Computed values

When H_i migration in elemental silicon (path: the lowest for long-range travel, charge -1) is calculated with DFT (r2SCAN) (remark: this method missed its lab check), the migration volume (positive if pressure raises the barrier) is -1.0 Å³, the dE_m/dε for in-plane biaxial strain, (001) plane (ε > 0 in tension) is 8 meV/%, the lowest (signed) strain coefficient of the migration energy among orientations, under uniaxial tension along [110] is -27 meV/% and the max. dE_m/dε over orientations (uniaxial stress ∥ [110], tensile ε > 0) is 34 meV/%.